## Ti3SnS8 (space group P-3m1), sheet, 1 layer
PBE+rVV10L results
work function φ: 6.05 eV